Relaxed structures from a DFT study of interstitial Si near the interface of SiO2 on Si3N4

They can include metastable forms and reference structures, such as a clean host or a free molecule. Learned potentials proposed many of the starting structures, and made any amorphous part.

A periodic cell (H11N81O75Si98), relaxed in r2SCAN:
265
Lattice="11.3 0 0 0 11.3 0 0.0291 0.0511 25.4063" pbc="T T T"
O 6.307 10.12 0.138
Si 6.897 8.609 0.244
N 1.804 6.409 0.322
Si 3.226 9.7 0.31
O 10.536 10.555 0.278
O 9.047 5.822 0.45
N 10.727 7.831 0.41
Si 9.649 2.231 0.67
O 5.009 5.895 0.804
N 4.199 8.331 0.809
O 11.108 2.918 0.917
N 1.689 9.224 0.871
Si 1.177 1.988 1.08
Si 6.151 4.783 1.087
N 3.784 11.12 1.093
N 8.321 3.074 1.285
Si 5.518 10.89 1.284
Si 3.507 3.793 1.351
Si 10.044 6.606 1.441
N 6.282 1.013 1.62
O 2.573 2.514 1.717
N 5.12 3.488 1.738
N 9.276 0.833 1.79
N 6.655 7.95 1.83
Si 10.634 11.093 1.848
N 11.237 5.493 2.022
Si 1.558 6.103 1.959
Si 7.796 1.568 2.064
N 0.681 0.854 2.222
N 2.747 4.941 2.344
N 7.126 5.266 2.443
Si 5.047 8.39 2.367
Si 1.315 9.168 2.566
Si 5.544 2.129 2.735
Si 8.055 3.873 2.793
N 10.988 9.743 2.83
N 5.216 10.029 2.801
N 9.171 7.106 2.918
H 10.274 9.027 2.927
Si 3.768 10.995 2.89
Si 7.413 6.911 2.963
N 1.494 7.521 3.064
N 7.107 2.518 3.408
Si 10.993 4.612 3.472
H 3.645 6.851 3.459
N 2.388 10.163 3.509
N 4.324 1.243 3.644
N 0.883 3.413 3.749
N 9.498 3.847 3.738
N 4.414 7.464 3.68
Si 0.704 1.68 3.829
Si 2.391 4.226 3.855
H 9.722 1.882 4.081
N 10.45 1.277 4.428
Si 9.666 6.719 4.558
N 6.83 7.376 4.588
N 2.419 5.657 4.73
N 11.169 5.994 4.658
Si 1.352 6.913 4.717
N 1.96 1.131 4.896
N 3.441 3.515 5
Si 3.526 1.851 5.105
N 8.443 5.554 5.129
Si 1.887 10.705 5.088
H 7.408 2.45 5.19
Si 5.244 7.204 5.159
Si 9.022 4.012 5.449
N 0.314 10.409 5.653
Si 10.26 0.307 5.759
Si 7.785 6.843 5.936
N 9.266 7.778 5.865
N 8.049 2.707 5.952
Si 3.308 4.985 5.964
N 4.865 5.666 6.028
N 1.853 7.705 6.199
N 3.066 10.143 6.236
H 10.875 4.96 6.339
N 8.897 10.685 6.262
H 5.544 10.67 6.422
N 10.188 4.271 6.627
N 5.059 8.274 6.554
N 4.171 1.533 6.687
Si 3.35 8.524 6.793
Si 9.281 9.093 6.896
Si 4.273 11.131 6.97
N 10.722 0.865 7.284
N 2.267 5.183 7.366
Si 5.784 5.279 7.446
N 6.999 6.558 7.413
Si 0.349 10.655 7.357
Si 7.452 2.495 7.54
N 6.051 3.553 7.649
Si 1.813 6.807 7.734
N 7.683 9.169 7.749
Si 7.962 10.905 7.741
N 6.78 0.879 7.915
Si 6.318 8.143 7.86
N 10.748 9.31 7.94
N 1.621 0.229 8.125
Si 4.663 2.56 8.082
Si 10.242 3.8 8.226
N 0.577 3.17 8.266
N 3.151 7.7 8.326
Si 0.513 1.509 8.383
N 8.911 2.728 8.489
Si 1.943 4.08 8.623
N 4.201 10.856 8.7
N 3.257 3.113 8.871
N 4.891 5.557 8.864
N 0.562 6.978 8.93
Si 5.646 0.388 9.238
N 8.862 11.179 9.18
Si 0.223 8.635 9.291
Si 2.576 10.996 9.424
Si 4.28 7.032 9.451
N 5.598 8.164 9.471
Si 9.379 1.483 9.574
N 10.197 4.873 9.56
H 5.259 4.997 9.626
N 5.083 1.878 9.71
N 11.06 1.29 9.941
N 1.672 9.58 9.858
H 9.332 4.877 10.081
N 1.68 4.855 10.151
Si 0.213 5.762 10.179
N 6.448 10.665 10.298
Si 3.554 2.328 10.409
N 2.388 1.035 10.65
Si 8.033 11.2 10.667
Si 5.835 9.162 10.849
N 10.867 8.735 10.875
N 8.399 1.607 10.959
N 3.844 6.524 11.049
H 8.754 7.099 10.971
Si 0.619 0.913 11.343
Si 2.891 5.059 11.342
Si 1.136 9.264 11.455
N 3.657 3.522 11.696
Si 9.92 7.581 11.724
N 11.106 6.285 11.803
O 7.011 8.777 11.937
N 4.438 9.206 11.93
N 8.678 10.798 12.232
Si 3.717 7.675 12.331
N 0.924 10.742 12.254
N 1.987 8.04 12.354
Si 9.036 1.22 12.477
N 10.743 1.653 12.555
O 2.164 5.452 12.754
Si 1.091 6.657 12.89
O 5.599 4.804 12.955
Si 7.399 9.992 12.994
N 6.049 11.115 13.033
Si 4.506 3.609 13.238
N 9.547 8.187 13.281
Si 4.579 10.292 13.326
H 10.113 9.008 13.477
O 3.271 11.244 13.489
O 7.983 1.694 13.65
O 5.348 2.305 13.643
N 4.557 7.091 13.813
Si 1.708 10.871 13.755
Si 6.457 1.196 13.965
Si 5.928 6.01 13.983
O 7.379 6.788 13.952
Si 0.067 1.984 14.083
O 1.097 3.223 14.138
O 3.539 3.931 14.541
O 0.768 6.959 14.464
Si 8.361 7.99 14.499
O 1.595 9.5 14.549
O 0.923 0.694 14.586
N 7.528 9.49 14.631
N 4.798 9.593 14.926
O 10.164 2.221 15.112
Si 2.181 3.492 15.326
Si 4.416 7.973 15.307
O 6.089 5.202 15.402
Si 1.431 8.138 15.376
O 6.358 0.569 15.478
Si 6.267 10.224 15.634
O 2.914 7.711 15.893
O 9.101 7.86 15.92
O 2.479 2.106 16.132
O 1.423 4.481 16.411
O 5.52 7.42 16.396
O 0.54 8.554 16.646
Si 10.118 2.214 16.717
Si 6.3 6.024 16.782
O 10.634 6.09 16.941
O 1.7 10.91 17.063
Si 1.681 1.221 17.242
O 8.767 1.488 17.158
Si 9.291 6.936 17.221
O 6.253 9.95 17.241
O 0.112 1.5 17.321
O 10.217 3.704 17.287
O 7.841 6.183 17.281
Si 0.13 4.771 17.396
Si 0.826 9.724 17.738
O 5.574 5.21 17.95
O 4.752 2.82 18.402
O 10.705 10.062 18.444
Si 7.986 1.726 18.545
O 7.362 3.22 18.496
O 4.364 0.149 18.589
O 2.332 1.669 18.646
O 9.584 7.685 18.628
Si 5.82 10.734 18.601
O 6.805 0.689 18.736
Si 5.916 3.878 18.796
O 0.606 4.864 18.931
Si 3.289 8.491 18.852
O 1.75 9.096 18.893
Si 3.887 1.625 19.068
Si 9.882 9.055 19.436
O 9.025 1.437 19.742
O 8.445 9.659 19.806
O 5.946 9.894 20
O 5.974 4.329 20.338
Si 0.85 4.811 20.534
O 3.983 1.886 20.656
O 4.022 6.077 20.659
Si 2.79 7.126 20.681
O 2.047 3.738 20.773
O 10.663 8.897 20.856
Si 7.29 9.847 20.924
O 1.407 6.275 20.991
Si 8.952 0.961 21.289
O 10.762 4.395 21.319
Si 5.112 5.18 21.403
Si 3.245 2.99 21.575
O 7.654 11.296 21.61
O 10.266 0.091 21.657
O 3.014 8.277 21.852
O 7.192 8.62 21.989
O 8.945 2.387 22.062
Si 10.897 9.963 22.079
O 4.293 4.051 22.233
O 6.07 6.164 22.217
O 1.194 10.182 22.3
Si 10.069 3.479 22.5
O 2.587 2.182 22.778
Si 6.911 7.325 22.952
Si 2.234 9.132 22.968
O 11.261 2.575 23.089
O 8.281 6.587 23.421
O 10.187 9.398 23.428
Si 1.425 2.803 23.684
O 9.364 4.312 23.704
O 1.536 4.488 23.705
O 1.281 8.106 23.791
O 3.711 6.461 24
O 3.233 9.802 24.07
N 6.134 7.75 24.412
Si 8.403 5.354 24.486
Si 2.567 5.42 24.573
H 9.532 1.801 24.709
O 1.556 1.797 24.947
O 6.959 4.779 25.022
Si 9.991 9.234 25.031
Si 4.719 7.126 25.133
O 3.386 4.173 25.206
O 8.461 8.893 25.311
Si 1.089 7.941 25.378

A periodic cell (H11N81O75Si98, charge +1, net moment 1 μB), relaxed in r2SCAN:
265
Lattice="11.3 0 0 0 11.3 0 0.0291 0.0511 25.4063" pbc="T T T"
O 6.334 10.133 0.148
Si 6.882 8.604 0.226
O 9.022 5.869 0.343
N 1.828 6.469 0.317
O 10.493 10.559 0.317
N 10.77 7.825 0.369
Si 3.249 9.769 0.354
Si 9.666 2.228 0.711
O 4.979 5.928 0.819
N 4.204 8.374 0.803
O 11.127 2.919 0.924
N 1.695 9.279 0.856
Si 1.184 1.972 1.075
Si 6.103 4.8 1.124
N 3.816 11.163 1.138
N 8.343 3.089 1.292
Si 3.489 3.801 1.333
Si 5.551 10.904 1.307
Si 10.039 6.589 1.382
N 6.295 1.038 1.63
O 2.581 2.506 1.688
N 9.28 0.848 1.841
N 5.094 3.505 1.759
N 6.652 7.949 1.808
Si 1.545 6.126 1.943
Si 10.629 11.103 1.892
N 11.229 5.488 1.976
Si 7.801 1.594 2.087
N 0.691 0.849 2.227
N 2.721 4.947 2.319
N 7.126 5.28 2.434
Si 5.058 8.402 2.371
Si 1.33 9.184 2.566
Si 5.543 2.148 2.748
Si 8.062 3.894 2.798
N 11 9.738 2.84
N 5.248 10.033 2.816
Si 7.422 6.923 2.945
N 9.18 7.106 2.866
H 10.294 9.017 2.945
Si 3.802 11.006 2.924
N 1.502 7.533 3.046
N 7.104 2.552 3.414
Si 11.003 4.612 3.444
H 3.657 6.849 3.451
N 2.409 10.167 3.512
N 4.346 1.249 3.664
N 0.895 3.418 3.734
N 9.514 3.849 3.729
N 4.424 7.466 3.671
Si 0.722 1.689 3.837
Si 2.399 4.236 3.844
H 9.742 1.891 4.098
N 10.472 1.284 4.438
Si 9.683 6.728 4.518
N 11.185 5.999 4.617
N 6.846 7.391 4.566
N 2.441 5.668 4.716
Si 1.368 6.919 4.704
N 1.977 1.137 4.898
N 3.452 3.521 4.987
Si 3.54 1.86 5.117
N 8.46 5.566 5.09
Si 5.263 7.205 5.147
Si 1.905 10.71 5.094
H 7.429 2.471 5.195
Si 9.045 4.031 5.448
N 0.334 10.413 5.656
Si 10.286 0.313 5.77
N 9.29 7.788 5.829
Si 7.809 6.854 5.909
N 8.077 2.722 5.951
Si 3.328 4.989 5.952
N 4.89 5.664 6.008
N 1.867 7.706 6.188
N 3.088 10.147 6.232
N 8.923 10.688 6.26
H 10.872 5.013 6.357
H 5.565 10.677 6.415
N 5.08 8.274 6.539
N 10.19 4.318 6.64
N 4.186 1.538 6.693
Si 3.37 8.525 6.779
Si 9.309 9.092 6.881
Si 4.295 11.134 6.97
N 10.748 0.861 7.298
N 2.291 5.178 7.358
Si 5.811 5.275 7.426
N 7.025 6.557 7.385
Si 0.373 10.65 7.363
Si 7.479 2.496 7.54
N 6.074 3.549 7.644
Si 1.833 6.802 7.723
N 7.711 9.164 7.736
Si 7.989 10.901 7.738
Si 6.345 8.138 7.841
N 6.808 0.878 7.912
N 10.774 9.298 7.934
N 1.645 0.217 8.137
Si 4.684 2.562 8.088
Si 10.262 3.807 8.23
N 0.594 3.168 8.254
N 3.171 7.7 8.308
Si 0.543 1.505 8.395
N 8.94 2.725 8.485
Si 1.962 4.074 8.617
N 4.229 10.85 8.698
N 4.915 5.553 8.84
N 3.271 3.101 8.875
N 0.588 6.963 8.925
Si 5.673 0.387 9.233
N 8.896 11.174 9.174
Si 0.251 8.62 9.284
Si 4.301 7.026 9.425
Si 2.606 10.976 9.43
N 5.626 8.153 9.451
Si 9.416 1.478 9.567
N 10.217 4.87 9.575
H 5.283 4.995 9.603
N 5.103 1.873 9.713
N 1.705 9.558 9.866
N 11.096 1.288 9.957
N 1.697 4.84 10.149
H 9.363 4.844 10.112
Si 0.24 5.754 10.187
N 6.482 10.66 10.285
Si 3.566 2.308 10.41
N 2.417 1.003 10.668
Si 8.066 11.199 10.658
Si 5.87 9.155 10.821
N 10.899 8.713 10.867
N 8.437 1.605 10.952
N 3.843 6.515 11.016
H 8.79 7.071 10.991
Si 2.906 5.043 11.335
Si 0.648 0.889 11.364
Si 1.162 9.241 11.459
N 3.64 3.494 11.702
Si 9.963 7.564 11.726
N 11.155 6.277 11.822
O 7.039 8.773 11.923
N 4.463 9.199 11.885
N 8.704 10.798 12.229
Si 3.751 7.666 12.291
N 0.924 10.704 12.277
N 2.025 8.046 12.407
Si 9.063 1.22 12.472
N 10.775 1.635 12.585
O 2.208 5.441 12.765
O 5.594 4.754 12.885
Si 1.132 6.644 12.927
Si 7.422 9.991 12.975
N 6.068 11.11 13.012
Si 4.492 3.576 13.235
N 9.608 8.196 13.274
Si 4.604 10.268 13.286
H 10.15 9.038 13.449
O 3.257 11.14 13.51
O 7.992 1.711 13.624
O 5.341 2.278 13.639
N 4.661 7.075 13.719
Si 1.694 10.782 13.79
Si 6.476 1.194 13.938
Si 6.005 5.978 13.86
O 7.454 6.767 13.856
Si 0.069 1.913 14.136
O 1.019 3.211 14.302
O 0.825 6.909 14.52
Si 8.397 7.98 14.45
O 0.982 0.657 14.609
O 3.526 3.844 14.567
N 7.565 9.479 14.618
O 1.47 9.47 14.686
N 4.852 9.57 14.876
O 10.138 1.996 15.169
Si 4.536 7.937 15.21
O 6.183 5.161 15.267
Si 2.197 3.42 15.41
Si 1.541 8.052 15.441
O 6.399 0.567 15.455
Si 6.288 10.227 15.596
O 3.063 7.65 15.791
O 9.113 7.803 15.889
O 2.449 2.012 16.212
O 5.64 7.399 16.309
O 1.534 4.449 16.542
Si 6.335 5.958 16.656
Si 10.168 1.996 16.77
O 10.583 5.925 16.834
O 0.922 8.296 16.927
Si 9.287 6.822 17.136
O 6.176 9.988 17.211
Si 1.706 1.036 17.293
O 0.1 1.117 17.314
O 8.751 1.49 17.298
O 10.411 3.475 17.318
O 7.849 6.074 17.25
O 1.983 10.727 17.258
Si 0.15 4.69 17.387
O 5.509 5.105 17.714
Si 1.385 9.424 18.002
O 4.728 2.74 18.353
O 9.592 7.608 18.539
Si 5.849 10.726 18.615
O 2.297 1.585 18.697
Si 7.956 1.772 18.664
O 7.279 3.245 18.687
Si 5.793 3.9 18.734
O 4.394 0.111 18.832
O 6.833 0.662 18.809
O 11.267 9.743 18.795
O 0.365 4.925 18.985
O 2.553 8.896 19.043
Si 3.852 1.618 19.125
Si 10.074 8.853 19.426
O 6.108 9.669 19.835
O 8.966 1.5 19.893
O 8.719 9.559 19.886
O 5.608 4.635 20.157
O 3.854 6.767 20.208
Si 2.824 8.009 20.393
Si 0.283 4.497 20.546
Si 0.64 7.3 20.597
O 3.873 2.139 20.655
O 1.563 3.56 20.764
Si 7.382 9.671 20.836
O 10.805 8.598 21.05
O 10.203 3.884 21.135
Si 4.725 5.642 21.053
Si 8.863 0.801 21.343
O 0.382 5.923 21.374
Si 2.981 3.205 21.471
O 10.214 11.204 21.541
O 7.588 11.118 21.552
O 3.256 8.848 21.728
O 3.692 4.632 21.79
O 7.294 8.498 21.931
O 5.71 6.418 22.043
Si 10.93 9.951 22.2
O 1.194 10.295 22.333
O 8.804 2.005 22.403
Si 9.857 3.219 22.598
O 2.643 2.442 22.829
Si 6.784 7.273 22.889
Si 2.361 9.356 22.99
O 11.25 2.577 23.079
O 8.063 6.353 23.271
O 10.21 9.376 23.489
Si 1.387 2.874 23.73
O 9.247 4.174 23.742
O 1.456 8.208 23.735
O 1.421 4.549 23.813
O 3.69 6.497 23.992
O 3.297 10.001 24.119
N 6.108 7.756 24.383
Si 8.301 5.271 24.472
Si 2.552 5.451 24.583
H 9.568 1.747 24.769
O 1.54 1.789 24.926
O 6.879 4.729 25.057
Si 4.694 7.149 25.138
Si 9.979 9.225 25.1
O 3.389 4.197 25.182
Si 1.139 7.997 25.338
O 8.454 8.831 25.279

A periodic cell (H11N81O75Si98, charge +1, net moment 1 μB), relaxed in r2SCAN:
265
Lattice="11.3 0 0 0 11.3 0 0.0291 0.0511 25.4063" pbc="T T T"
O 6.314 10.1 0.123
N 1.802 6.387 0.307
Si 6.889 8.586 0.253
Si 3.234 9.665 0.271
O 10.526 10.545 0.302
O 9.025 5.834 0.442
N 10.735 7.812 0.419
Si 9.652 2.214 0.68
O 5.003 5.872 0.788
N 4.2 8.307 0.8
N 1.69 9.205 0.834
O 11.116 2.899 0.911
Si 1.181 1.967 1.081
Si 6.147 4.764 1.088
N 3.785 11.093 1.051
N 8.324 3.062 1.284
Si 3.507 3.777 1.34
Si 5.52 10.877 1.262
Si 10.04 6.588 1.441
N 6.283 1 1.607
O 2.578 2.496 1.709
N 5.118 3.472 1.732
N 9.28 0.826 1.81
N 6.644 7.928 1.834
Si 1.557 6.085 1.948
Si 10.635 11.084 1.87
N 11.234 5.474 2.012
Si 7.794 1.555 2.063
N 0.686 0.84 2.229
N 2.747 4.926 2.333
N 7.123 5.249 2.442
Si 5.041 8.377 2.365
Si 1.322 9.15 2.543
Si 5.543 2.114 2.726
Si 8.056 3.858 2.793
N 10.998 9.723 2.831
N 5.212 10.02 2.78
N 9.171 7.091 2.914
H 10.286 9.005 2.922
Si 3.764 10.983 2.862
Si 7.413 6.894 2.962
N 1.504 7.506 3.05
N 7.103 2.503 3.406
Si 10.998 4.596 3.466
H 3.641 6.848 3.471
N 2.391 10.148 3.49
N 4.322 1.227 3.626
N 0.891 3.401 3.747
N 9.504 3.831 3.734
N 4.414 7.458 3.687
Si 0.714 1.67 3.831
Si 2.399 4.213 3.848
H 9.73 1.862 4.074
N 10.461 1.266 4.43
N 11.179 5.985 4.649
Si 9.675 6.706 4.552
N 6.837 7.36 4.588
N 2.43 5.645 4.725
Si 1.364 6.901 4.71
N 1.97 1.115 4.895
N 3.452 3.5 4.993
Si 3.536 1.835 5.096
N 8.454 5.539 5.125
Si 1.9 10.688 5.076
H 7.42 2.435 5.188
Si 5.253 7.192 5.159
Si 9.035 3.997 5.445
N 0.328 10.395 5.65
Si 10.274 0.295 5.757
N 8.062 2.692 5.95
Si 7.796 6.825 5.932
N 9.274 7.764 5.861
Si 3.321 4.97 5.956
N 4.875 5.655 6.032
N 1.873 7.689 6.2
N 3.082 10.129 6.228
H 10.89 4.95 6.326
N 8.911 10.674 6.261
H 5.567 10.657 6.418
N 10.204 4.263 6.621
N 5.077 8.262 6.559
N 4.187 1.518 6.68
Si 3.368 8.513 6.793
Si 9.293 9.08 6.888
Si 4.293 11.116 6.961
N 10.736 0.854 7.284
N 2.288 5.171 7.366
Si 5.795 5.268 7.447
N 7.014 6.543 7.413
Si 0.366 10.643 7.351
Si 7.467 2.486 7.537
N 6.066 3.541 7.651
Si 1.837 6.794 7.733
Si 7.983 10.895 7.74
N 7.703 9.159 7.756
N 6.799 0.867 7.918
Si 6.341 8.129 7.853
N 10.759 9.299 7.935
N 1.64 0.221 8.118
Si 4.681 2.543 8.075
Si 10.26 3.795 8.219
N 0.596 3.163 8.265
N 3.173 7.688 8.335
Si 0.533 1.5 8.374
N 8.928 2.726 8.485
Si 1.965 4.067 8.618
N 4.223 10.838 8.697
N 3.277 3.098 8.871
N 4.909 5.543 8.875
N 0.581 6.965 8.932
Si 5.668 0.371 9.238
N 8.886 11.18 9.179
Si 0.229 8.619 9.28
Si 2.594 10.982 9.41
Si 4.307 7.022 9.458
N 5.635 8.145 9.475
Si 9.405 1.484 9.565
N 10.219 4.86 9.565
H 5.294 4.987 9.631
N 5.102 1.86 9.711
N 1.678 9.57 9.847
N 11.084 1.287 9.94
H 9.353 4.86 10.084
N 1.708 4.848 10.152
Si 0.236 5.749 10.176
N 6.482 10.659 10.31
Si 3.575 2.31 10.402
N 2.408 1.021 10.646
Si 8.073 11.207 10.669
Si 5.914 9.134 10.842
N 10.87 8.719 10.875
N 8.439 1.614 10.964
H 8.771 7.057 10.989
N 3.88 6.513 11.074
Si 0.654 0.917 11.333
Si 2.92 5.044 11.338
Si 1.135 9.258 11.434
N 3.668 3.5 11.702
Si 9.936 7.557 11.729
N 11.133 6.273 11.813
O 7.107 8.788 11.932
N 4.542 9.146 11.958
N 0.958 10.729 12.249
N 8.764 10.811 12.231
Si 3.725 7.673 12.34
N 2.005 8.046 12.332
Si 9.098 1.238 12.475
N 10.805 1.66 12.574
O 2.193 5.444 12.758
Si 1.131 6.656 12.867
O 5.529 4.833 13.021
Si 7.496 10.005 12.988
N 6.152 11.122 13.038
Si 4.482 3.584 13.255
N 9.563 8.136 13.308
Si 4.704 10.272 13.293
O 3.435 11.254 13.339
H 10.101 8.979 13.492
Si 1.887 10.916 13.645
O 8.048 1.733 13.651
O 5.39 2.32 13.658
N 4.448 7.098 13.929
Si 6.523 1.225 13.957
O 7.294 6.827 13.976
Si 0.153 1.952 14.103
Si 5.862 6.023 14.05
O 0.891 3.376 14.315
O 1.316 0.876 14.417
O 3.477 3.872 14.538
O 0.892 7.001 14.47
Si 8.347 7.976 14.508
O 1.843 9.565 14.526
N 7.588 9.512 14.635
N 4.861 9.625 14.942
O 10.322 1.702 15.22
Si 1.416 8.255 15.324
Si 2.104 3.634 15.379
Si 4.443 8.041 15.368
O 6.429 0.605 15.477
O 6.054 5.247 15.474
Si 6.345 10.268 15.628
O 9.029 7.82 15.951
O 2.889 7.936 16.189
O 2.316 2.328 16.326
O 1.502 4.77 16.413
O 5.446 7.447 16.518
O 0.384 8.748 16.452
Si 10.147 2.233 16.724
O 10.269 3.832 16.757
Si 6.26 6.042 16.867
O 1.482 11.149 16.972
O 10.642 6.223 17.08
O 8.759 1.638 17.222
O 6.301 9.977 17.235
Si 0.118 4.842 17.307
Si 9.236 6.975 17.297
Si 1.575 1.408 17.422
O 7.791 6.208 17.39
Si 0.885 9.803 17.608
O 0.044 1.78 17.708
O 5.504 5.205 17.991
Si 2.87 8.637 18.023
O 4.766 2.77 18.414
O 4.412 0.093 18.643
Si 7.998 1.809 18.623
O 7.351 3.291 18.608
O 10.964 9.975 18.637
Si 5.906 10.754 18.611
O 9.515 7.76 18.683
O 6.832 0.738 18.752
O 2.373 1.571 18.792
Si 5.867 3.883 18.847
O 0.439 4.644 18.878
Si 3.943 1.577 19.135
O 2.452 7.488 19.059
Si 9.953 9.048 19.543
O 9.018 1.479 19.817
O 6.037 9.83 19.943
O 8.563 9.769 19.878
O 5.857 4.359 20.375
Si 0.739 4.655 20.477
O 3.936 6.172 20.595
Si 2.585 7.024 20.632
O 4.055 1.907 20.709
O 1.99 3.649 20.715
O 1.267 6.139 20.929
Si 7.33 9.841 20.939
O 10.71 8.839 20.959
Si 8.91 0.947 21.349
O 10.677 4.277 21.297
Si 4.997 5.262 21.392
Si 3.208 2.989 21.572
O 2.763 8.296 21.625
O 7.594 11.3 21.638
O 10.219 0.059 21.689
O 7.236 8.605 21.983
O 8.883 2.339 22.168
O 4.145 4.157 22.217
O 5.975 6.243 22.176
Si 10.878 9.963 22.156
O 1.164 10.229 22.381
Si 10.034 3.421 22.549
O 2.573 2.167 22.771
Si 6.898 7.316 22.945
Si 2.187 9.095 22.926
O 11.251 2.531 23.099
O 8.243 6.521 23.378
O 10.157 9.383 23.476
Si 1.414 2.776 23.695
O 9.381 4.293 23.744
O 1.519 4.462 23.702
O 1.263 8.049 23.751
O 3.697 6.453 23.978
O 3.256 9.686 24.009
N 6.135 7.733 24.408
Si 8.389 5.332 24.491
Si 2.561 5.396 24.561
H 9.532 1.769 24.724
O 1.561 1.766 24.948
O 6.949 4.751 25.019
Si 4.714 7.105 25.123
Si 9.982 9.218 25.079
O 3.384 4.152 25.191
O 8.459 8.851 25.348
Si 1.086 7.914 25.354
